Simulation summary

Q: What does DFT (PBEsol) give for the neutral point defect Ag_Al (6-fold site) in Al₇Ag₄Ca₃ [No. 2] (28-atom cell, from the pure elements)?
A: The ΔE_f is 0.0 eV.

Q: What does DFT (PBEsol) give for the neutral point defect Al_As in ordered In₀.₅Al₀.₅P₀.₅As₀.₅ [No. 115] (32-atom cell, from the pure elements)?
A: The ΔE_f is 2.8 eV.

Q: What does DFT (r2SCAN) give for the neutral point defect V_N (site 7 of 8) in ordered In₀.₂₅Ga₀.₁₂₅Al₀.₆₂₅N [No. 8] (32-atom cell, from the pure elements)?
A: The ΔE_f is 4.4 eV.

Task: estimate the MACE-MPA-0 (machine-learned potential) result for the neutral point defect Liᵢ in YLi₂RbCl₆ [No. 148] (40-atom cell, from the pure elements).
Answer: ΔE_f -0.6 eV

Q: What does MS2 give for a neutral B interstitial in Mo8Ga40Ge [R-3] (49-atom cell, from the pure elements) (remark: doubtful: it includes the strain energy of another functional's geometry)?
A: The ΔE_f is 1.0 eV.

Q: What does vdW-DF2 give for the neutral point defect V_Au in Sn₂AuNi₅ [No. 40] (48-atom cell, from the pure elements) (remark: doubtful: it includes the strain energy of another functional's geometry)?
A: The ΔE_f is -1.9 eV.

Q: What does DFT (r2SCAN) give for a neutral As vacancy (8-fold site) in Ba2Cd2As3 [C2/m] (42-atom cell, from the pure elements)?
A: The ΔE_f is 1.9 eV.

Q: What does DFT (r2SCAN) give for a neutral O interstitial in RbCuCl3 [I4/mmm] (30-atom cell, from the pure elements) (remark: doubtful: the cells may be in different spin or electronic states, so their differences needn't come from the stated change)?
A: The ΔE_f is 0.7 eV.